Calculated properties

With r2SCAN+rVV10, we obtain for Bi2SbTe5 (#123) a formation energy from the elements of -0.02 eV atom⁻¹.
With r2SCAN+U, we obtain for SrLa2MnO6 (#63) a formation energy from the elements of -3.11 eV atom⁻¹.
With r2SCAN, we obtain for Mg3VO4 (#194) a formation energy from the elements of -2.78 eV atom⁻¹.
Calculations on KInSe2 (#140) with r2SCAN+rVV10 yield a formation energy from the elements of -1.11 eV atom⁻¹.
Calculations on Ir2Si3 (#164) with r2SCAN yield a formation energy from the elements of -0.45 eV atom⁻¹.
Calculations on Sc2Nb3Mn9Al (#5) with r2SCAN yield a formation energy from the elements of -0.12 eV atom⁻¹.
With r2SCAN, we obtain for YMn2Co3 (#191) a formation energy from the elements of -0.08 eV atom⁻¹.
With r2SCAN, we obtain for NdY2ZrCr6Mn2Al6C6 (#8) a formation energy from the elements of -0.34 eV atom⁻¹.
Calculations on YPdAs (Pnma) with r2SCAN+rVV10 yield a formation energy from the elements of -1.32 eV atom⁻¹.
Calculations on MnCo (Pm-3m) with r2SCAN yield a formation energy from the elements of -0.12 eV atom⁻¹.
With r2SCAN+rVV10, we obtain for BeGe2P2 (#115) a formation energy from the elements of -0.24 eV atom⁻¹.
With r2SCAN+rVV10, we obtain for SrAg2F4 (#166) a formation energy from the elements of -2.42 eV atom⁻¹.
Calculations on Bi2IrSe5 (#2) with r2SCAN+rVV10 yield a formation energy from the elements of -0.30 eV atom⁻¹.
Calculations on Ba4PtIr2O12 (#12) with r2SCAN yield a formation energy from the elements of -1.81 eV atom⁻¹.
With r2SCAN+rVV10, we obtain for GeSe3 (#12) a formation energy from the elements of -0.07 eV atom⁻¹.
With r2SCAN, we obtain for Fe4Al2O9 (#165) a formation energy from the elements of -2.19 eV atom⁻¹.
With HSE06, we obtain for BaS3O9 (#5) a formation energy from the elements of -1.68 eV atom⁻¹.
Calculations on Mg4HfPd15 (#123) with r2SCAN yield a formation energy from the elements of -0.55 eV atom⁻¹.
Calculations on NiPd3O4 (#10) with r2SCAN+U+rVV10 yield a formation energy from the elements of -0.71 eV atom⁻¹.
With r2SCAN, we obtain for Ba6Si (#164) a formation energy from the elements of -0.08 eV atom⁻¹.
With r2SCAN+U+rVV10, we obtain for NaNi3O6 (#63) a formation energy from the elements of -1.01 eV atom⁻¹.
With r2SCAN, we obtain for YGeO3 (Cc) a formation energy from the elements of -2.70 eV atom⁻¹.
With r2SCAN+rVV10, we obtain for Mo2SiO7 (#11) a formation energy from the elements of -2.37 eV atom⁻¹.
Calculations on AlV6N7 (#166) with r2SCAN yield a formation energy from the elements of -1.32 eV atom⁻¹.
With r2SCAN+rVV10, we obtain for Au5Ge2As3 (P1) a formation energy from the elements of -0.03 eV atom⁻¹.
Calculations on Ag2CuSeO4 (Fmmm) with r2SCAN+rVV10 yield a formation energy from the elements of -0.35 eV atom⁻¹.
With r2SCAN, we obtain for Ba2AgAu6 (Cmcm) a formation energy from the elements of -0.49 eV atom⁻¹.
Calculations on Mn2CoB4 (#47) with r2SCAN yield a formation energy from the elements of -0.30 eV atom⁻¹.
With r2SCAN, we obtain for Sr2Y2O5 (#164) a formation energy from the elements of -3.32 eV atom⁻¹.
With r2SCANh, we obtain for Lu2MgTaO5N (#7) a formation energy from the elements of -3.15 eV atom⁻¹.
With r2SCAN, we obtain for Ta5W2Fe6 (#166) a formation energy from the elements of -0.04 eV atom⁻¹.
Calculations on BaYCuFeO5 (#139) with r2SCAN+U yield a formation energy from the elements of -2.48 eV atom⁻¹.